Computed values

With r2SCAN ΔSCF, we obtain for an O atom (neighbours Zn at 1.91 Å (which has 4 O), Zn at 1.96 Å (4 O), Zn at 2.00 Å (4 O), In at 2.18 Å (5 O)) in amorphous In-Zn oxide (In:Zn = 1:2) (defect-free, quenched sample 1) (remark: not checked against measurements; a learned potential made the glass) a ΔBE(O 1s) relative to the O mean in the defect-free film of -0.10 eV.
With r2SCAN+rVV10, we obtain for Fe/1H-MoSe₂ monolayer with one upper-face Se monovacancy (one Fe atom, no substrate) (activated state for permeation through the membrane) a z − z_mid, with z_mid the mid-plane of the sheet of -3.07 Å, a Bader charge of Fe of 0.69 e, an atomic moment of iron by Hirshfeld analysis of 2.96 μ_B, a total spin moment of the cell of 4 μ_B, a nearest-neighbor Fe–Se distance of 2.29 Å and an E_def(sheet) of 0.31 eV.
Calculations on YPd₂Sn in Fm-3m (r2SCAN-relaxed structure) with r2SCAN + SOC + Boltzmann transport with a constant mean free path (remark: the same calculation in r2SCAN missed its lab check; the lattice has imaginary phonons at 295 K in one or more functionals) yield a n_H(295 K) from the magnitude of the mean Hall coefficient of 1.73 ×10²² cm⁻³ and a Hall mobility μ_H at 295 K per nanometer of mean free path of 2.51 cm2/V·s.
Calculations on CH₃CHCH₂(a) → CH₂CHCH₂(a) + H(a) on the Mo(110) facet with harmonic transition-state theory on r2SCAN+rVV10//rev-vdW-DF2 (remark: the same calculation in rev-vdW-DF2 missed its lab check on barriers) yield a log10 of the rate constant of the forward reaction in s⁻¹ at 200 °C of 10.6, a log10 of the rate constant of the forward reaction in s⁻¹ at 300 °C of 11.0, a log10 of the rate constant of the forward reaction in s⁻¹ at 400 °C of 11.3, a log10 of the site-normalized backward rate constant in s⁻¹ at unit coverages, 300 °C of 3.5 and a log10 of the reactive sticking coefficient at 300 °C of 0.0.
Calculations on the joint attack of HF and H₃O⁺ on Si(OH)₃-OGa(OH)₂(H₂O) (a cluster representing gallium silicate) that breaks the Si–O bond in water (associative reaction path, 1 M etchant as a preformed complex, 3 added explicit waters) with ωB97M-V/SMD//B3LYP-D4 (remark: this method missed its lab check; the metal has fewer neighbors than in many solids, so may react far more easily than its film; the metal may hold too few waters; forms with a further bridge, which can be much lower, were left out) yield a ΔE‡_elec(gas) contribution to ΔG‡ (25 °C) of 49.7 kJ/mol, a solvation part of ΔG_act (continuum model, T = 25 °C) of -10.8 kJ/mol, a ZPE contribution to ΔG‡ at 25 °C of 6.3 kJ/mol, a thermal enthalpy contribution to the Gibbs free energy of activation at 25 °C of -5.2 kJ/mol and an entropy term (-TΔS) of the free energy barrier at 25 °C of 12.0 kJ/mol.
With ωB97X-D3(BJ), we obtain for the first-order saddle point along the gas-phase silylation pathway from B(CH₃)₃ + Si₂H₆ to CH₃B(CH₃)SiH₃ + SiH₃CH₃ (on the singlet surface) a magnitude of the imaginary wavenumber of 305 cm^-1, a r(B–Si) for the extra bond linking the two reactants of 2.26 Å, a Mayer bond order of the additional B–Si bond between the two reactants of 0.36 and a sum of Hirshfeld charges on the atoms of the first reactant of -0.05 e.
With DFT-r2SCAN, we obtain for [100](001) slip in titanium disilicide in Cmcm (cut between adjacent atomic planes with a spacing of 1.78 Å, lattice constants ordered as a < c < b) (remark: not checked against measurements) an unstable stacking-fault energy, relaxed only along the normal of 1904 mJ/m², a normalized displacement at the GSFE curve maximum, with atoms relaxed only normal to the fault plane of 0.5 and a peak restoring shear stress from the GSFE curve, normal-only relaxation of 24.14 GPa.
With DFT-HSE06, we obtain for C on Si's site near the interface of SiO2 on 4H-SiC(1-100) (2.8 Å into the 4H-SiC from interface 1, at a site bonded to 4 C) (remark: one site in one model; this method missed its lab check) a C-13 isotropic hyperfine constant (A_iso) on the maximum-spin atom, charge state -1 of 135.9 MHz.
With harmonic transition-state theory on RPBE//rev-vdW-DF2, we obtain for *CH₃CH(CH₃)N → *CH₃C(CH₃)N + *H on CoSi₂(111) (Si-terminated) a log10 of the rate constant of the forward reaction in s⁻¹ at 200 °C of 7.8, a log10 of the rate constant of the forward reaction in s⁻¹ at 300 °C of 8.7, a log10 of the rate constant of the forward reaction in s⁻¹ at 400 °C of 9.3 and a log10 of the site-normalized backward rate constant in s⁻¹ at unit coverages, 300 °C of 1.7.
Calculations on the gas-phase dissociative ionization e⁻ + GeMe2(OMe) → GeMe(OMe)⁺ + CH3 + 2 e⁻ with ωB97M-V//ωB97X-D3(BJ) (remark: not checked against measurements) yield a thermochemical threshold E_th(0 K) of 9.73 eV.
Calculations on an O atom (bonded to 3 In and 1 Zn; 2.73 Å from the defect) at an O vacancy (charge 0; the missing O was bonded to 3 In; nearest metals In at 1.8 Å, In at 1.9 Å, In at 2.7 Å, Zn at 3.0 Å and Zn at 3.3 Å) in amorphous In-Zn oxide (In:Zn = 1:1) with HSE06 on r2SCAN geometries (remark: such values missed their lab check; a learned potential made the glass; the sign means little, as η is near 1) yield a nuclear quadrupole coupling constant C_Q of ¹⁷O of -2.12 MHz.
With DFT-HSE06, we obtain for the Si interstitial in zirconium(IV) oxide in P4₂/nmc (remark: a further charge may be stable; a lower state may be missing; this method missed its lab check) a maximum stable charge state, q_max of 4 e.
Calculations on the second transition state in the aqueous cleavage of the Si-O bond of Si(OH)2F-OSi(OH)3 (a cluster model of SiO2) by H3PO4 with H3O⁺ (3 further explicit waters, etchant at 1 mol/L, its parts already together, associative path; at this point: H transfer) with B3LYP-D4/C-PCM yield a Si–O(leaving group) distance of 1.931 Å and a magnitude of the imaginary wavenumber of 513 cm^-1.
Calculations on an S atom (in SH; bonded to H, and to Zn of the surface; accepting an H bond from O) of reacted H2S (split into SH (on Zn) and H (on O)) on hydroxylated (0001) surface of wurtzite ZnO with 5.6 bridging OH groups per nm² (surface concentration Γ = 0.92 nm⁻²) with HSE06 ΔSCF on r2SCAN+rVV10 geometries (remark: not checked against measurements; the slab has an unscreened polarization field; other products may be lower) yield a S 2p3/2 BE shift from S with 2 bonded H neighbors in H₂S vapor of -4.90 eV.
With DD-r2SCAN + one-dimensional multiphonon theory with HSE06 coupling, we obtain for the C interstitial in corundum (aluminum(III) oxide) (overall spin moment 1 μB when the defect charge is -1, 0 μB when it is -2) (remark: depends on where the coupling is taken; such values missed their lab check badly, and real capture can be far faster) a σ_n (direct multiphonon, 300 K, q = -1) of 4.6e-20 cm².
Calculations on the complex formed by C on the O site and C on the O site in monoclinic hafnium(IV) oxide (charge -1, spin 1/2, on the O site with 4 Hf at a mean 2.20 Å and the O site with 3 Hf at a mean 2.08 Å, about C1 symmetry, nucleus: C with 1 C at 1.47 Å and 3 Hf at 2.14 to 2.23 Å, part of the defect and with the most spin) with PBEsol on HSE06 geometries yield a ¹³C isotropic hyperfine parameter a_iso of 14.5 MHz, an anisotropic ¹³C HFC A_aniso (A∥ = A_iso + 2A_aniso) of 28.1 MHz and a site spin magnetisation (Voronoi-cell integration) of 0.352 electrons.
With ωB97M-V/C-PCM//B3LYP-D4 with no outer waters, we obtain for the reaction of [Fe(H₂O)₆]³⁺ with C₂H₈N₂ in water to yield [Fe(C₂H₉N₂)(OH)(H₂O)₄]³⁺ and H₂O (ligand, in any protonation state: ethylenediamine) (remark: the same calculation in ωB97M-V/SMD missed its lab check) a log stability constant (log₁₀ K) at 25 °C of 25.7.
With scalar-relativistic r2SCAN, we obtain for a pair of neutral H and Cs atoms in vacuum (lowest-energy state found, separate α and β spatial orbitals) a net number of unpaired electrons at 1.5 Å of 0.00, a net number of unpaired electrons at 1.6 Å of 0.00, a net number of unpaired electrons at 1.8 Å of 0.00 and a net number of unpaired electrons at 2 Å of 0.00.
Calculations on a free-standing (-111) film of 6 cation layers cut from monoclinic (P21/c) Hf0.5Zr0.5O2 (Hf and Zr in alternate planes, bare, doped with 2 N for O and 1 O vacancy per 44 Å² cell, dopants in the outermost cation layer) with LDA on r2SCAN+rVV10 geometries (remark: not checked against measurements) yield a solution energy with NH₃ consumed and H₂O released of 2.691 eV per N and a change in vacuum-level offset upon doping (face nearer the dopants minus far face) of -0.84 eV.
With binary-encounter-Bethe (BEB) theory on Hartree-Fock orbitals with an ωB97M-V threshold, we obtain for gaseous B(vinyl)3 (name: trivinylborane) (remark: not checked against measurements) a maximum of the total ionization cross section σ_ion(E) for electron collisions of 16.2 Å² and an electron energy E_max at peak ionization cross section of 72 eV.
With r2SCAN+rVV10, we obtain for Hf₀.₅Zr₀.₅O₂:Ca,Nb (6.25 and 12.5 cat%, respectively) in the monoclinic P21/c phase (stress-free, Hf₁₃Zr₁₃Nb₄Ca₂O₆₄ SQS supercell, one configuration) an effective coordination number of Ca of 6.8, an average length of bonds to Ca of 2.289 Å, an effective coordination number of O of 3.3 and an average length of bonds to O of 2.122 Å.
With r2SCAN+rVV10, we obtain for tricarbonyl(trimethylenemethane)ruthenium adsorbed on a full inhibitor layer of 2,2,6,6-tetramethyl-3,5-heptanedione (enol) (bound by Hthd + NH2* → C11H19O2* + NH3; 1.7 per nm²) on amorphous Si3N4 with 4.3 NH2 and 4.3 NH per nm² (1.16 nm² cell) (remark: one patch of a glass that a learned potential made; the slab has a lower form) a shortest H(molecule)–H(inhibitor) distance of 2.26 Å, a height of the precursor Ru atom above the topmost heavy atom of the undisturbed layer of 2.1 Å and a q_Bader of the adsorbed molecule of -0.01 e.
Calculations on bis(ethylcyclopentadienyl)ruthenium adsorbed on a full inhibitor layer of 2,2,6,6-tetramethyl-3,5-heptanedione (enol) (bound by Hthd + OH* → C11H19O2* + H2O; 1.4 per nm²) on amorphous SiO2 with 4.1 OH per nm² (1.45 nm² cell, gas at 10 Pa) with transition-state theory on HSE06-D3(BJ)//r2SCAN+rVV10 (remark: not checked against measurements; one patch of a glass that a learned potential made; the reference layer relaxed to a lower form; the slab has a lower form; with estimated vibrations) yield a log10 θ_eq of the intact molecule at 250 °C, neglecting reactions of -6.5.
Calculations on Si-doped monoclinic HfO₂ (P21/c) with 6.25% of cation sites substituted (stress-free, Hf₃₀Si₂O₆₄ SQS supercell, one configuration) with r2SCAN+rVV10 yield an average low-frequency dielectric constant at constant strain of 17.0, a lowest principal static dielectric constant at constant strain of 14.5, a median principal value of the static relative permittivity tensor, constant strain of 17.3 and an ε_max^S (static, largest principal value) of 19.3.